| Compound | Space group | Theory | Net magnetic moment [μB/atom] |
|---|---|---|---|
| monoclinic Mo2Cu2S5 | C2/m, #12 | r2SCAN+rVV10 | 0.00 |